tetragonal gallium aluminum nitride GaAl2N3 in #129, biaxially strained by +2.4% in the (110) plane; r2SCAN meta-GGA; lowest zone-centre optic mode frequency (negative when imaginary) 142.6 cm⁻¹; lattice thermal conductivity at room temperature, averaged over x, y and z 12.27 W/(m·K); lattice thermal conductivity κ⊥ (normal to c) at room temperature 13.97 W/(m·K); mean phonon thermal conductivity κph at room temperature, excluding phonon-isotope scattering 12.32 W/(m·K)
ZnSbTe in Pmn21; PET-OMat-S (machine-learned potential); lowest zone-centre optic mode frequency (negative when imaginary) 35.95 cm⁻¹
Hf5S3Se5Te2 in P3m1, +3% biaxial strain in the (0001) plane; rVV10; lowest zone-centre optic mode frequency (negative when imaginary) 11.93 cm⁻¹
rhombohedral mercury zinc selenide Hg3Zn4Se7 in #146, same cell size and shape as Cd3Zn4Se7; DFT (PBEsol); lowest zone-centre optic mode frequency (negative when imaginary) 29.92 cm⁻¹